Calculated properties

According to r2SCAN, an ordered alloy formed by replacing 1 out of every 32 Si atoms with C in silicon (Si) (Fd3̄m, #227) (I4̄3m Si₃₁C cell, zero net charge, (111)[112̄] shear deformation with all other strains free to relax) has a length of the most stretched Si–Si bond at 0% shear strain of 2.380 Å, a length of the most stretched Si–Si bond at 1.4% shear strain of 2.387 Å, a length of the most stretched Si–Si bond at 3.5% shear strain of 2.397 Å, a length of the most stretched Si–Si bond at 7% shear strain of 2.413 Å, a length of the most stretched Si–Si bond at 10.5% shear strain of 2.428 Å and a length of the most stretched Si–Si bond at 14% shear strain of 2.441 Å. At the r2SCAN level, tungsten disilicide (WSi₂) (I4/mmm, #139) (C11b structure, (001)[100] shear, all other stress components relaxed) shows a length of the most stretched Si–Si bond at 0% shear strain of 2.628 Å, a length of the most stretched Si–Si bond at 1.4% shear strain of 2.642 Å, a length of the most stretched Si–Si bond at 3.5% shear strain of 2.664 Å, a length of the most stretched Si–Si bond at 7% shear strain of 2.702 Å, a length of the most stretched Si–Si bond at 10.5% shear strain of 2.743 Å and a length of the most stretched Si–Si bond at 14% shear strain of 2.782 Å. According to r2SCAN, cobalt disilicide (CoSi₂) (Fm3̄m, #225) (cubic fluorite phase, [100] tensile loading, zero lateral and shear stresses) (remark: run without spin, though a magnetic state lies lower at the highest stress; past the first instability in r2SCAN) has a bond length d of the most stretched Si–Si pair at a tensile strain of 60% of 4.250 Å, a bond length d of the most stretched Si–Si pair at a tensile strain of 62.5% of 4.317 Å and a bond length d of the most stretched Si–Si pair at a tensile strain of 65% of 4.383 Å. At the r2SCAN level, molybdenum disilicide (MoSi₂) (I4/mmm, #139) (C11b phase, sheared on the (110) plane in the [11̄1] direction with the other stresses relaxed, hydrostatic pressure fixed at 4 GPa, stress and strain measured from the hydrostatically loaded state) shows a length of the most stretched Si–Si bond at 17.5% shear strain of 2.857 Å, a length of the most stretched Si–Si bond at 21% shear strain of 2.910 Å, a length of the most stretched Si–Si bond at 24.5% shear strain of 2.961 Å, a length of the most stretched Si–Si bond at 28% shear strain of 3.012 Å and a length of the most stretched Si–Si bond at 31.5% shear strain of 3.057 Å.